First-principles data

Task: estimate the r2SCAN+U result for Mo1 Na3 O4 (space group Pmn21) (remark: without scattering by spins).
Answer: BTE-calculated LTC along the a axis at 300 K using r2SCAN+U 3.67 W/m-K, b-axis κL at 300 K from the phonon BTE with r2SCAN+U 2.64 W/m-K, κL along c at 300 K (r2SCAN+U, phonon BTE) 3.82 W/m-K, maximum directional κL at 300 K from the r2SCAN+U phonon Boltzmann transport equation 3.82 W/m-K and r2SCAN+U BTE mean phonon thermal conductivity at 300 K neglecting phonon-isotope scattering 3.40 W/m-K

Task: estimate the r2SCAN+U result for Mg1 O9 V4 (space group P4/n) (remark: without scattering by spins).
Answer: BTE-calculated LTC along the a axis at 300 K using r2SCAN+U 2.04 W/m-K, b-axis κL at 300 K from the phonon BTE with r2SCAN+U 2.04 W/m-K, κL along c at 300 K (r2SCAN+U, phonon BTE) 1.31 W/m-K, maximum directional κL at 300 K from the r2SCAN+U phonon Boltzmann transport equation 2.04 W/m-K and r2SCAN+U BTE mean phonon thermal conductivity at 300 K neglecting phonon-isotope scattering 1.81 W/m-K